DFT results

When the NiRh3 (110) surface in I4/mmm, #139 is calculated with r2SCAN meta-GGA, the surface energy is 2.5 J/m^2.
We ran r2SCAN meta-GGA on the BaSiP2 (101) surface in I-42d, #122 and found that its surface energy is 0.7 J/m^2.
We ran r2SCAN meta-GGA on the Sr4Zr3O10 (110) surface in I4/mmm, #139 (remark: perhaps lowered by a distortion) and found that its surface energy is 1.1 J/m^2.
We ran r2SCAN+rVV10 on the ErPbH (001) surface in P4/nmm, #129 and found that its surface energy is 0.9 J/m^2.
When the LiScSe2 (0001) surface in R-3m, #166 is calculated with r2SCAN+rVV10, the surface energy is 0.5 J/m^2.
When the V5Mn4Os (105) surface in P4/mmm, #123 is calculated with r2SCAN meta-GGA, the surface energy is 2.4 J/m^2.
We ran r2SCAN meta-GGA on the (100) surface of ScF3 in Pm-3m and found that its surface energy is 0.7 J/m^2.
We ran r2SCAN meta-GGA on the antiperovskite Fe3SnC (310) surface in Pm-3m, #221 and found that its surface energy is 1.5 J/m^2.
When the beta-sodium disulfide (10-10) surface is calculated with r2SCAN+rVV10, the surface energy is 0.4 J/m^2.
When the Sn5Se6 (100) surface in C2/m, #12 is calculated with r2SCAN meta-GGA (remark: perhaps lowered by a distortion), the surface energy is 0.2 J/m^2.
We ran r2SCAN meta-GGA on the Sc3TiO6 (11-20) surface in R-3, #148 and found that its surface energy is 1.3 J/m^2.
We ran r2SCAN meta-GGA on the Cu2B2SeS3 (101) surface in C2, #5 and found that its surface energy is 0.4 J/m^2.
We ran r2SCAN meta-GGA on the Ti6PtSb (211) surface in Pm-3, #200 and found that its surface energy is 2.0 J/m^2.
When the (111) surface of Mg4Rh7P6 in Im-3m is calculated with r2SCAN meta-GGA, the surface energy is 1.3 J/m^2.
We ran r2SCAN+rVV10 on the Cs4InI5 (231) surface in I4, #79 and found that its surface energy is 0.2 J/m^2.
We ran r2SCAN meta-GGA on the Na2ZrGe2O7 (012) surface in P-1, #2 and found that its surface energy is 0.9 J/m^2.